Computed values

Within DFT-r2SCAN, an O atom (bonded to 3 In and 1 Ga; 3.31 Å from the defect) at an O vacancy holding one H (charge -1; as H on metal; the missing O was bonded to 3 In and 1 Ga; nearest metals Ga at 1.9 Å, In at 2.6 Å, In at 2.7 Å, In at 3.1 Å and Ga at 3.2 Å) in low-density amorphous InGaZnO₄ (5.53 g/cm³) (remark: not checked against measurements; a learned potential made the glass; metals trap two of the electrons, and in HSE06 such forms are almost never as stable as charge +1; includes a lasting rearrangement of the glass; without the cell's charged background, about 0.2 eV higher per unit of positive charge; with the core hole its sign may differ) is found to have an initial-state contribution to the O 1s binding energy shift from the average over O atoms in the defect-free film of -0.18 eV and an O 1s binding energy shift in the initial-state approximation, relative to the same atom without the defect of -0.14 eV.